Simulation summary

| Crystal | Symmetry | Case | Theory | Remark | ¹⁴N Fermi contact hyperfine constant [MHz] | Dipolar hyperfine coupling T of ¹⁴N (A∥ = A_iso + 2T) [MHz] |
|---|---|---|---|---|---|---|
| wurtzite AlN | P63mc | Be on Al's site next to Ge on Al's site, charge +1, spin 1/2, about C1 symmetry, nucleus: N with 4 Al at 1.89 to 1.90 Å, 2.89 Å from the atom with the most spin | r²SCAN on HSE06 geometries | in a test radical the isotropic part was over 25% off the all-electron value | 4.50 | 2.91 |